Computed values

| compound | case | theory | remark | binding energy at the deepest site in the host (free gas as zero, negative if bound, median across 5 cells) [eV] |
|---|---|---|---|---|
| carbon-doped oxide (SiCOH) with one CH3 per Si (amorphous Si22C22O33H66 model) | one N2 molecule | PBE0-D3(BJ) on r2SCAN+rVV10 geometries | not checked against measurements; the glass is a bond-switching model | -0.19 |